Simulation summary

## SrO(g) + e⁻ → Sr(g) + O⁻(g)
ωB97M-V//ωB97X-D3(BJ) results
remark: not checked against measurements
minimum energy thermochemically required for the reaction at 0 K: 2.54 eV

## the gas-phase dissociative electron attachment e⁻ + ReOCl → ReCl + O⁻
ωB97M-V//ωB97X-D3(BJ) results
remark: not checked against measurements; a ground state's spin is unsure
minimum energy thermochemically required for the reaction at 0 K: 4.93 eV

## dissociative electron attachment to gas-phase SiCl(OH)2 producing SiCl(OH)⁻ and OH
B2GP-PLYP-D3(BJ)//ωB97X-D3(BJ) results
remark: not checked against measurements
minimum energy thermochemically required for the reaction at 0 K: 3.05 eV

## dissociative electron attachment to gas-phase ZnCl(NiPr2) producing ZnCl⁻ and NiPr2
ωB97M-V//ωB97X-D3(BJ) results
remark: not checked against measurements
minimum energy thermochemically required for the reaction at 0 K: 0.87 eV

## gas-phase dissociative ionization e⁻ + CuCl(SMe2) → Cu(SMe2)⁺ + Cl + 2 e⁻
CCSD(T)//ωB97X-D3(BJ) results
remark: not checked against measurements
minimum energy thermochemically required for the reaction at 0 K: 10.69 eV

## gas-phase ion-pair formation e⁻ + Hf(NMe2)3(OH) → Hf(NMe2)2(OH)⁺ + NMe2⁻ + e⁻
PBE0-D3(BJ)//ωB97X-D3(BJ) results
remark: not checked against measurements
minimum energy thermochemically required for the reaction at 0 K: 9.09 eV

## gas-phase dissociative ionization e⁻ + Ni(C2Me2)(CO)3 → Ni(CO)3 + MeC≡CMe⁺ + 2 e⁻, C2Me2: 2-butyne
r²SCAN-D4//ωB97X-D3(BJ) results
remark: not checked against measurements; the double hybrid and the other functionals disagree
minimum energy thermochemically required for the reaction at 0 K: 9.77 eV

## gas-phase dissociative electron attachment e⁻ + SnH2Me → SnHMe + H⁻
r²SCAN-D4//ωB97X-D3(BJ) results
remark: not checked against measurements
minimum energy thermochemically required for the reaction at 0 K: 1.43 eV

## gas-phase dissociative attachment (e + NSi2H6 → SiH3⁻ + SiH3N), parent molecule: disilylaminyl radical
CCSD(T)//ωB97X-D3(BJ) results
remark: not checked against measurements
minimum energy thermochemically required for the reaction at 0 K: 2.64 eV

## the gas-phase dissociative electron attachment e⁻ + TiF2(NMe2) → TiF2⁻ + NMe2
B2GP-PLYP-D3(BJ)//ωB97X-D3(BJ) results
remark: not checked against measurements
minimum energy thermochemically required for the reaction at 0 K: 2.73 eV

## ionizing electron–CH2CHO collision producing HCO + CH2⁺ + 2e in the gas phase, parent molecule: vinoxy radical
ωB97M-V//ωB97X-D3(BJ) results
remark: not checked against measurements
minimum energy thermochemically required for the reaction at 0 K: 14.55 eV

## gas-phase dissociative electron attachment e⁻ + PH(OMe) → P(OMe) + H⁻
PBE0-D3(BJ)//ωB97X-D3(BJ) results
remark: not checked against measurements
minimum energy thermochemically required for the reaction at 0 K: 2.46 eV

## gas-phase ion-pair formation e⁻ + ZnMeBr → ZnBr⁻ + CH3⁺ + e⁻
CCSD(T)//ωB97X-D3(BJ) results
remark: not checked against measurements
minimum energy thermochemically required for the reaction at 0 K: 10.81 eV

## gas-phase electron-impact dissociative ionization B2Br4 + e⁻ → Br⁺ + BBr2BBr + 2e⁻, parent molecule: diboron tetrabromide
B2GP-PLYP-D3(BJ)//ωB97X-D3(BJ) results
remark: not checked against measurements
minimum energy thermochemically required for the reaction at 0 K: 15.56 eV

## the gas-phase dissociative electron attachment e⁻ + Zn(CH2SiMe3)Cl → ZnCl + CH2SiMe3⁻
ωB97M-V//ωB97X-D3(BJ) results
remark: not checked against measurements
minimum energy thermochemically required for the reaction at 0 K: 2.39 eV

## the gas-phase dissociative ionization e⁻ + PS2 → PS⁺ + S + 2 e⁻
CCSD(T)//ωB97X-D3(BJ) results
remark: not checked against measurements
minimum energy thermochemically required for the reaction at 0 K: 10.96 eV

## dissociative ionization of gas-phase RuF(CO) by electron impact to give Ru(CO)⁺ + F + 2e⁻
CCSD(T)//ωB97X-D3(BJ) results
remark: not checked against measurements
minimum energy thermochemically required for the reaction at 0 K: 11.93 eV

## gas-phase dissociative ionization e⁻ + TaCl4(NMe2) → TaCl4⁺ + NMe2 + 2 e⁻
PBE0-D3(BJ)//ωB97X-D3(BJ) results
remark: not checked against measurements
minimum energy thermochemically required for the reaction at 0 K: 10.29 eV

## Te(SiH3)⁻ + SiH3⁺ ion-pair channel of gas-phase Te(SiH3)2 under electron impact
B2GP-PLYP-D3(BJ)//ωB97X-D3(BJ) results
remark: not checked against measurements
minimum energy thermochemically required for the reaction at 0 K: 8.41 eV

## the gas-phase ion-pair formation e⁻ + HfF4(C2H4) → HfF4⁻ + C2H4⁺ + e⁻
ωB97M-V//ωB97X-D3(BJ) results
remark: not checked against measurements
minimum energy thermochemically required for the reaction at 0 K: 10.22 eV

## the gas-phase dissociative electron attachment e⁻ + CClBr2I → CClBrI⁻ + Br
B2GP-PLYP-D3(BJ)//ωB97X-D3(BJ) results
remark: not checked against measurements
minimum energy thermochemically required for the reaction at 0 K: 0.01 eV

## the gas-phase dissociative ionization e⁻ + CH3CO → CH2=C=O⁺ + H + 2 e⁻, parent molecule: acetyl radical
B2GP-PLYP-D3(BJ)//ωB97X-D3(BJ) results
remark: not checked against measurements
minimum energy thermochemically required for the reaction at 0 K: 11.25 eV

## gas-phase dissociative ionization e⁻ + AlCpH → AlCp + H⁺ + 2 e⁻
ωB97M-V//ωB97X-D3(BJ) results
remark: not checked against measurements
minimum energy thermochemically required for the reaction at 0 K: 14.49 eV

## gas-phase ion-pair formation e⁻ + Mo(PhEt)2 → Mo(PhEt)⁻ + PhEt⁺ + e⁻, PhEt: ethylbenzene
PBE0-D3(BJ)//ωB97X-D3(BJ) results
remark: not checked against measurements
minimum energy thermochemically required for the reaction at 0 K: 11.60 eV